crystal; case; method; remark; result
Si-doped t-HfO2 (P42/nmc) at 12.5% of cation sites, with dopants filling successive neighbouring cation planes perpendicular to the polar-phase b axis; Hf28Si4O64 supercell, cell shape and volume relaxed to zero stress; HSE06; the same calculation in r2SCAN+rVV10 missed its lab check; "tr(ε^S)/3 (static, relative) 29.9; minimum principal value of the static relative permittivity tensor at fixed strain 23.4; intermediate principal component of the static permittivity tensor (clamped) 31.5; maximum principal value of the clamped static dielectric tensor (constant strain) 35.0"
CCHCHCHCO* → CCHCHCHC* + O* on Rh(111); -; r²SCAN+rVV10//rev-vdW-DF2; "not checked against measurements; the slab's lower magnetic state isn't used"; ΔE_rxn (species adsorbed separately) -0.32 eV
slab model of the antipolar orthorhombic Pbca Hf0.5Zr0.5O2 (211) surface (free-standing, 5 cation layers); 10.0 x 5.2 x 5.1 Å reference cell for hkl, interleaved Hf and Zr planes, top and bottom surfaces each with 4 H2O adsorbed per 90 Å² cell; one-shot HSE06 on r²SCAN+rVV10 orbitals and geometries; "this method missed its lab check; sensitive to the arrangement of H; the k-mesh can miss a band edge"; "ionisation energy I from bulk E_v at the face with higher E_vac 7.55 eV; IP (bulk VBM, lower-vacuum-level side) 7.19 eV"
amorphous In2O3; "In atom (bonded to 6 O; to 5 O without the defect; 3.83 Å from the defect) at an O vacancy (charge 0; the missing O was bonded to 3 In; nearest metals In at 1.5 Å, In at 2.0 Å, In at 2.3 Å, In at 3.4 Å and In at 3.6 Å)"; HSE06 on r²SCAN geometries; "such values missed their lab check, which had only other elements; a learned potential made the glass; it may ionize in a larger cell"; QCC C_Q for In-115 -201 MHz